First-principles data

* F_O defect in melt-quenched amorphous InGaZnO4 (quench rate: 270 K/ps), at an O site originally bonded to Ga at 1.83 Å, Zn at 2.02 Å, In at 2.14 Å, In at 2.21 Å, Fermi level at the conduction band minimum, against ½F2 and ½O2: DD-PBE0 (remark: a learned potential made the glass; not checked against measurements; one site in one model) formation energy (charge +1) 0.29 eV
* Al(C2H5)Cp adsorbed on Al/Ni-terminated NiAl(110): r2SCAN+rVV10//rev-vdW-DF2 (remark: the same calculation in rev-vdW-DF2 missed its lab check) formation energy (against Al(s), CH4(g) and H2(g)) 6.68 eV
* adsorbed Al(CH3)2ClF on Al/Rh-terminated RhAl(110): r2SCAN+rVV10//rev-vdW-DF2 (remark: the same calculation in rev-vdW-DF2 missed its lab check) formation energy (against Al(s), CH4(g), HCl(g), HF(g) and H2(g)) -2.96 eV
* cyclo[CH(SiH2)CHCHCHCH] adsorbed on Co/Si-terminated CoSi2(110): RPBE//rev-vdW-DF2 (remark: the same calculation in rev-vdW-DF2 missed its lab check) formation energy (against SiH4(g), CH4(g) and H2(g)) 6.06 eV
* N dopant at the O site of amorphous In-Zn-O with cation ratio In:Zn = 5:1, at an O site originally bonded to In at 2.06 Å, In at 2.13 Å, In at 2.24 Å, Fermi level at the conduction band minimum, against ½N2 and ½O2: DFT (r2SCAN) (remark: a learned potential made the glass; not checked against measurements, and a related check on crystals missed; a single hole may be bound too weakly; one site in one model) formation energy (charge 0) 4.38 eV
* cyclo[C(C)CHCHCHCH](ads) on Rh(111): optB88-vdW//rev-vdW-DF2 (remark: the same calculation in rev-vdW-DF2 missed its lab check) formation energy (against CH4(g) and H2(g)) 5.82 eV
* CoCp(CO) adsorbed on Co/Si-terminated CoSi(100): r2SCAN+rVV10//rev-vdW-DF2 (remark: the same calculation in rev-vdW-DF2 missed its lab check; some starts fell apart, so it may be short-lived; the slab's lower magnetic state isn't used) formation energy (against Co(s), CH4(g), H2O(g) and H2(g)) 6.50 eV
* surface-bound SiH2Cl on silicon-terminated NiSi2(111): r2SCAN+rVV10//rev-vdW-DF2 (remark: the same calculation in rev-vdW-DF2 missed its lab check) formation energy (against SiH4(g), HCl(g) and H2(g)) -1.64 eV